DFT results

Within HSE06 hybrid DFT, the (11-20) Sc2AsS surface [R-3m] (3.7 Å slab) is found to have a density of states within about 0.2 eV of the Fermi level of 0.499 states/eV per atom.